[r2SCAN meta-GGA] Be1 Cd1 O4 Si1 (space group I-4, #82): E_form = -2.5 eV/atom
[r2SCAN+D3] Ba1 Bi1 Sb1 Zn2 (space group Pnma, #62): E_form = -0.6 eV/atom